DFT results

At the r2SCAN meta-GGA level, an O atom (bonded to 4 In and 1 Zn at 2.09 to 2.37 Å) in amorphous InGaZnO4 (cooled at 3 K/ps) (defect-free, quenched sample 7) (remark: such values missed their lab check; a learned potential made the glass; the sign means little, as η is near 1) shows a C_Q(¹⁷O) of 0.75 MHz and an asymmetry parameter η of the electric field gradient tensor of 0.91. At the r2SCAN meta-GGA level, an O atom (bonded to 1 In and 3 Zn at 1.92 to 2.19 Å) (the lower in coupling of 2 such) in amorphous In-Ga-Zn oxide (In:Ga:Zn = 1:1:4) (defect-free, quenched sample 3) (remark: such values missed their lab check; a learned potential made the glass) shows a C_Q(¹⁷O) of 3.10 MHz and an asymmetry parameter η of the electric field gradient tensor of 0.40. At the HSE06 on r2SCAN geometries level, an O atom (bonded to 3 In and 1 Ga; 3.50 Å from the defect) at an O vacancy (charge +2; the missing O was bonded to 2 In and 2 Zn; nearest metals Zn at 2.2 Å, Zn at 2.4 Å, In at 2.5 Å, In at 2.7 Å and Ga at 2.9 Å) in amorphous InGaZnO_x (In/Ga/Zn molar ratio 2/1/1) (remark: such values missed their lab check; a learned potential made the glass; includes a lasting rearrangement of the glass) shows a C_Q(¹⁷O) of 2.44 MHz. At the HSE06 on r2SCAN geometries level, an O atom (bonded to 1 Ga and 2 Zn; 3.26 Å from the defect) at an O vacancy holding one H (charge -1; as H on metal; the missing O was bonded to 1 Ga and 3 Zn; nearest metals Zn at 1.7 Å, Zn at 1.8 Å, Zn at 2.3 Å, Ga at 2.8 Å and In at 3.5 Å) in amorphous InGaZnO_x (In/Ga/Zn molar ratio 1/2/1) (remark: such values missed their lab check; a learned potential made the glass; metals trap two of the electrons, and in HSE06 such forms are almost never as stable as charge +1) shows a C_Q(¹⁷O) of 3.93 MHz. At the r2SCAN meta-GGA level, an O atom (bonded to 4 Ga; 3.11 Å from the defect) at an O vacancy holding two H (charge +2; as one H on metal and a hydroxyl; the missing O was bonded to 3 Ga; nearest metals Ga at 1.8 Å, Ga at 2.4 Å, Ga at 2.8 Å, Ga at 2.9 Å and Ga at 3.1 Å) in amorphous InGaZnO_x (In/Ga/Zn molar ratio 1/4/1) (remark: such values missed their lab check; a learned potential made the glass) shows a C_Q(¹⁷O) of -2.37 MHz and an asymmetry parameter η of the electric field gradient tensor of 0.57. At the HSE06 on r2SCAN geometries level, an O atom (bonded to 1 In and 3 Zn; 3.71 Å from the defect) at interstitial H (charge +1; as a hydroxyl; nearest metals Zn at 2.4 Å, Zn at 2.5 Å, Zn at 2.6 Å, In at 2.8 Å and In at 3.6 Å) in amorphous In-Ga-Zn oxide (In:Ga:Zn = 4:2:3) (remark: such values missed their lab check; a learned potential made the glass; includes a lasting rearrangement of the glass) shows a C_Q(¹⁷O) of 2.40 MHz. According to r2SCAN meta-GGA, an O atom (bonded to 2 Ga and 1 Zn at 1.85 to 2.01 Å) in amorphous Ga-Zn-O with Ga:Zn = 1:2 (sample 2, generated by quenching, no defect introduced) (remark: such values missed their lab check; a learned potential made the glass) has a C_Q(¹⁷O) of 4.95 MHz and an asymmetry parameter η of the electric field gradient tensor of 0.54. According to r2SCAN with semicore states, an O atom (bonded to 2 Ga and 1 Zn at 1.84 to 2.00 Å) in amorphous InGaZnO_x (In/Ga/Zn molar ratio 1/3/2) (sample 4, generated by quenching, no defect introduced) (remark: such values missed their lab check; a learned potential made the glass) has a C_Q(¹⁷O) of 5.87 MHz. According to LAK on r2SCAN geometries, an O atom (bonded to 2 In and 2 Zn; 3.56 Å from the defect) at an O vacancy holding two H (charge +2; as one H on metal and a hydroxyl; the missing O was bonded to 3 In and 1 Zn; nearest metals In at 1.9 Å, In at 2.3 Å, Zn at 2.6 Å, In at 2.8 Å and In at 3.4 Å) in amorphous InGaZnO_x (In/Ga/Zn molar ratio 10/1/1) (remark: such values missed their lab check; a learned potential made the glass) has a C_Q(¹⁷O) of 1.98 MHz. At the HSE06 on r2SCAN geometries level, an O atom (bonded to 2 In and 1 Ga; to 3 In and 1 Ga without the defect; 3.96 Å from the defect) at interstitial H (charge -1; as a hydroxyl; nearest metals In at 2.4 Å, Ga at 2.5 Å, In at 2.5 Å, In at 2.7 Å and Ga at 3.0 Å) in amorphous In-Ga-O with In:Ga = 1:1 (remark: such values missed their lab check; a learned potential made the glass; metals trap two of the electrons, and in HSE06 such forms are almost never as stable as charge +1; includes a lasting rearrangement of the glass) shows a C_Q(¹⁷O) of 4.95 MHz. According to LAK on r2SCAN geometries, an O atom (bonded to 2 In and 2 Zn; 3.87 Å from the defect) at interstitial H (charge -1; as a hydroxyl; nearest metals Zn at 2.3 Å, Zn at 2.4 Å, Zn at 2.5 Å, In at 2.8 Å and Zn at 3.0 Å) in amorphous In-Zn oxide (In:Zn = 1:2) (remark: such values missed their lab check; a learned potential made the glass; metals trap two of the electrons, and in HSE06 such forms are almost never as stable as charge +1) has a C_Q(¹⁷O) of 2.58 MHz. According to HSE06 on r2SCAN geometries, an O atom (bonded to 3 In; 2.68 Å from the defect) at an O vacancy (charge +2; the missing O was bonded to 3 In; nearest metals In at 2.2 Å, In at 2.3 Å, In at 2.3 Å, In at 3.6 Å and In at 3.6 Å) in amorphous In-Ga-O with In:Ga = 3:1 (remark: such values missed their lab check; a learned potential made the glass) has a C_Q(¹⁷O) of 6.21 MHz. At the LAK on r2SCAN geometries level, an O atom (bonded to 2 In and 1 Ga; 3.56 Å from the defect) at interstitial H (charge -1; as H on metal; nearest metals In at 1.7 Å, In at 2.0 Å, Ga at 2.6 Å, Ga at 2.7 Å and Ga at 3.5 Å) in amorphous In-Ga-Zn oxide (In:Ga:Zn = 3:2:1) (remark: such values missed their lab check; a learned potential made the glass; usually not the lowest form at this charge) shows a C_Q(¹⁷O) of 5.15 MHz. According to r2SCAN with semicore states, an O atom (bonded to 1 In and 2 Ga at 1.82 to 2.18 Å) in amorphous InGaZnO_x (In/Ga/Zn molar ratio 2/3/1) (sample 1, generated by quenching, no defect introduced) (remark: such values missed their lab check; a learned potential made the glass) has a C_Q(¹⁷O) of 4.66 MHz. According to LAK on r2SCAN geometries, an O atom (bonded to 3 In at 2.08 to 2.14 Å) in amorphous In2O3 (sample 2, generated by quenching, no defect introduced) (remark: such values missed their lab check; a learned potential made the glass) has a C_Q(¹⁷O) of 5.13 MHz. At the r2SCAN with semicore states level, an O atom (bonded to 2 In and 1 Ga at 1.84 to 2.14 Å) in amorphous InGaZnO_x (In/Ga/Zn molar ratio 5/1/6) (sample 4, generated by quenching, no defect introduced) (remark: such values missed their lab check; a learned potential made the glass) shows a C_Q(¹⁷O) of 4.81 MHz. At the LAK on r2SCAN geometries level, an O atom (bonded to 2 In and 1 Ga; to 2 In, 1 Ga and 1 Zn without the defect; 3.52 Å from the defect) at interstitial H (charge +1; as a hydroxyl; nearest metals Zn at 2.3 Å, In at 2.6 Å, Ga at 2.7 Å, In at 2.7 Å and In at 2.9 Å) in amorphous InGaZnO_x (In/Ga/Zn molar ratio 4/1/1) (remark: such values missed their lab check; a learned potential made the glass; includes a lasting rearrangement of the glass) shows a C_Q(¹⁷O) of 3.99 MHz. At the r2SCAN meta-GGA level, an O atom (bonded to 1 Ga and 3 Zn; 3.37 Å from the defect) at interstitial H (charge +1; as a hydroxyl; nearest metals Ga at 2.4 Å, Ga at 2.5 Å, Zn at 2.8 Å, Zn at 2.9 Å and Zn at 3.3 Å) in amorphous Ga-Zn-O with Ga:Zn = 2:1 (remark: such values missed their lab check; a learned potential made the glass; includes a lasting rearrangement of the glass) shows a C_Q(¹⁷O) of 2.55 MHz and an asymmetry parameter η of the electric field gradient tensor of 0.44. According to LAK on r2SCAN geometries, an O atom (bonded to 3 Ga at 1.81 to 1.98 Å) (the higher in coupling of 2 such) in amorphous In-Ga-O with In:Ga = 1:5 (sample 2, generated by quenching, no defect introduced) (remark: such values missed their lab check; a learned potential made the glass) has a C_Q(¹⁷O) of 3.35 MHz. According to HSE06 on r2SCAN geometries, an O atom (bonded to 1 In and 4 Zn; 3.29 Å from the defect) at an O vacancy holding one H (charge +1; as H on metal; the missing O was bonded to 1 In and 3 Zn; nearest metals Zn at 1.9 Å, In at 2.1 Å, Zn at 2.3 Å, Zn at 2.8 Å and Zn at 3.2 Å) in amorphous In-Zn-O with In:Zn = 1:3 (remark: such values missed their lab check; a learned potential made the glass) has a C_Q(¹⁷O) of 1.97 MHz. At the r2SCAN meta-GGA level, an O atom (bonded to 3 In; 3.21 Å from the defect) at interstitial H (charge +1; as a hydroxyl; nearest metals Zn at 2.3 Å, In at 2.6 Å, In at 2.7 Å, In at 2.8 Å and In at 2.8 Å) in amorphous In-Zn-O with In:Zn = 2:1 (remark: such values missed their lab check; a learned potential made the glass; the sign means little, as η is near 1) shows a C_Q(¹⁷O) of -4.56 MHz and an asymmetry parameter η of the electric field gradient tensor of 0.96. At the HSE06 on r2SCAN geometries level, an O atom (bonded to 2 In, 1 Ga and 1 Zn at 1.90 to 2.25 Å) in amorphous InGaZnO_x (In/Ga/Zn molar ratio 2/2/1) (sample 1, generated by quenching, no defect introduced) (remark: such values missed their lab check; a learned potential made the glass) shows a C_Q(¹⁷O) of -2.59 MHz. At the HSE06 on r2SCAN geometries level, an O atom (bonded to 4 In; 3.64 Å from the defect) at interstitial H (charge -1; as a hydroxyl; nearest metals Ga at 2.4 Å, Ga at 2.5 Å, In at 2.6 Å, Zn at 3.0 Å and In at 3.1 Å) in amorphous InGaZnO_x (In/Ga/Zn molar ratio 5/1/3) (remark: such values missed their lab check; a learned potential made the glass; it may ionize in a larger cell; metals trap two of the electrons, and in HSE06 such forms are almost never as stable as charge +1; includes a lasting rearrangement of the glass) shows a C_Q(¹⁷O) of -2.62 MHz. According to r2SCAN meta-GGA, an O atom (bonded to 2 Ga and 1 Zn; 3.38 Å from the defect) at an O vacancy (charge +2; the missing O was bonded to 1 Ga and 3 Zn; nearest metals Zn at 2.3 Å, Zn at 2.4 Å, Ga at 2.7 Å, Zn at 2.7 Å and Zn at 3.2 Å) in amorphous Ga-Zn-O with Ga:Zn = 1:5 (remark: such values missed their lab check; a learned potential made the glass) has a C_Q(¹⁷O) of 5.55 MHz and an asymmetry parameter η of the electric field gradient tensor of 0.39.